DFT results

HfAl2F8 [C2/m], on the lattice of HfGa2F8 by MGGAC (remark: doubtful) → electron effective mass m* 3.68 mₑ
Rb2BaZn2S4 [#1] by DFT (r2SCAN) → electron effective mass m* 0.33 mₑ
ZnSnSSe [#186] by MS-PBEl → electron effective mass m* 0.45 mₑ
LiSr2AuO4 [P4/mmm], -1% biaxial strain in the (001) plane by hybrid DFT (HSE06) (remark: doubtful: two programs disagree under PBEsol) → electron effective mass m* 0.35 mₑ